TiCuSb (I4/mmm), neutral Ti vacancy, 30-atom cell / DFT (LDA) / DOS within ~0.4 eV of EF 0.557 states/eV per atom
Sc₄Si₂C (Fmmm) / DFT-r2SCAN / DOS within ~0.4 eV of EF 0.236 states/eV per atom
Sr2Pd4Zn5 (Fmmm), Cd substituting for Zn (site 3 of 3), 1 in 15 / DFT-HSE06 / DOS within ~0.4 eV of EF 0.298 states/eV per atom
Hf3NbAl2C2 (P3m1) / DFT-PBEsol / DOS within ~0.4 eV of EF 0.339 states/eV per atom
V₃B₂ (P4/mbm), Co-on-vanadium substitution (Co_{V}) (12-fold site), substitution level 1/18 / DFT-PBEsol / DOS within ~0.4 eV of EF 0.448 states/eV per atom / spin polarization P close to the Fermi level -0.69 % / total spin magnetic moment of the cell 1.53 μB / maximum local spin moment 0.959 μB
Ca₄La₂As₃O₂ (I4/mmm), neutral H interstitial defect (Hᵢ), supercell size: 44 atoms / MGGAC (remark: doubtful) / DOS within ~0.4 eV of EF 0.188 states/eV per atom
TaPtSe₂Te₂ (P3̄m1), neutral antisite Se on the Pt sublattice (Se_{Pt}), supercell size: 24 atoms / rVV10 / DOS within ~0.4 eV of EF 0.425 states/eV per atom
Ba2Mg3Al (R-3m), neutral Al vacancy, 24-atom cell / DFT (LDA) / DOS within ~0.4 eV of EF 0.835 states/eV per atom
Ba2Al (I4/mmm), Hg substituting for Al, 1 in 9 / r2SCAN+SOC / DOS within ~0.4 eV of EF 0.837 states/eV per atom
BaMnRhP₂ (I4̄m2), Co-on-Mn substitution (Co_{Mn}), substitution level 1/5 / HSEsol / DOS within ~0.4 eV of EF 0.277 states/eV per atom
TaSi4C5 (P3m1), Ga substituting for Ta, 1 in 4 / HSE03 / DOS within ~0.4 eV of EF 0.051 states/eV per atom
TiMoS₃Se (R3m), neutral O interstitial defect (Oᵢ), supercell size: 24 atoms / r2SCAN+D3(BJ) / DOS within ~0.4 eV of EF 0.176 states/eV per atom
Ba₃Cu₄P₄ (P3̄m1), neutral native P interstitial (Pᵢ), supercell size: 33 atoms / HSEsol / DOS within ~0.4 eV of EF 0.216 states/eV per atom
Sr₃Mn₂FeO₉ (P3m1), Sc-on-Sr substitution (Sc_{Sr}) (site 2 of 3), substitution level 1/9 / DFT (LDA) / DOS within ~0.4 eV of EF 0.289 states/eV per atom / spin polarization P close to the Fermi level 29.71 % / total spin magnetic moment of the cell 13 μB / maximum local spin moment 3.060 μB
RuTlOCl₄, two-dimensional structure / DFT-HSE06 / DOS within ~0.4 eV of EF 0.310 states/eV per atom
In₂AlGa₃N₂As₄ (P1) / DFT-r2SCAN / DOS within ~0.4 eV of EF 0.064 states/eV per atom
Pd9CuIn2 (P4/mmm) / HISS / DOS within ~0.4 eV of EF 0.484 states/eV per atom
ScFe₁₂ (Immm) / r2SCAN+rVV10 / DOS within ~0.4 eV of EF 0.624 states/eV per atom / spin polarization P close to the Fermi level -46.83 % / maximum local spin moment 2.900 μB
W₃MoCrN₅ (P3m1), Zr-on-W substitution (Zr_{W}) (site 2 of 3), substitution level 1/12 / DFT-r2SCAN / DOS within ~0.4 eV of EF 0.614 states/eV per atom
CrPt₂Au (P4/mmm), Zn-on-Pt substitution (Zn_{Pt}), substitution level 1/16 / DFT-PBEsol / DOS within ~0.4 eV of EF 0.774 states/eV per atom / spin polarization P close to the Fermi level 80.11 % / total spin magnetic moment of the cell 27.04 μB / maximum local spin moment 3.106 μB
TiHf₂TaSe₈ (P2/m) / SCAN+rVV10 / DOS within ~0.4 eV of EF 0.340 states/eV per atom
Zr2PdNiGe4 (Pm), Sb substituting for Ge (next to 3 Ge, 2 Ni, 2 Pd and 2 Zr), 1 in 16 / HSEsol / DOS within ~0.4 eV of EF 0.300 states/eV per atom
Zr₂RhPt₃Si₄ (P4̄m2), W-on-Zr substitution (W_{Zr}), substitution level 1/8 / mBEEF / DOS within ~0.4 eV of EF 0.308 states/eV per atom
Sr₂MnO₃F (P4/nmm), K-on-Sr substitution (K_{Sr}) (next to 5 F and 4 O), 12.5% K substitution / DFT-PBEsol (remark: not the ground state) / DOS within ~0.4 eV of EF 0.195 states/eV per atom / spin polarization P close to the Fermi level 87.56 % / total spin magnetic moment of the cell 14.98 μB / maximum local spin moment 3.188 μB